Simulation summary

| compound | symmetry | theory | modulus of elasticity in shear [GPa] | Young's modulus [GPa] |
|---|---|---|---|---|
| NaPb | No. 123 | DFT-r2SCAN | 16 | 40 |